Computed values

Formula	Space group	Case	Theory	Volume [Å³/atom]
TiW	R-3m	-	PBEsol	16.1
InGaS2	P-6m2	+0.75% biaxial strain in the (0001) plane	PET-OMat-S+D3(BJ) (machine-learned potential)	24.1